DFT results

Crystal, Case, Functional, Remark, Shortest bond from adsorbate N to surface Ti [Å], Shortest bond from adsorbate H to surface Ti [Å], Shortest bond from adsorbate Si to surface O [Å], "Largest Si-H bond length change, adsorbed minus free molecule [Å]", "Largest Si-N bond length change, adsorbed minus free molecule [Å]", "Largest C-N bond length change, adsorbed minus free molecule [Å]"
"SiH3(NMe2) adsorbed on bare tetragonal SrTiO3(001), TiO2-ended", "coverage 0.83 per nm², intact", r²SCAN+rVV10, the real surface's reconstruction is left out, 2.13, 1.83, 1.68, 0.218, 0.201, 0.023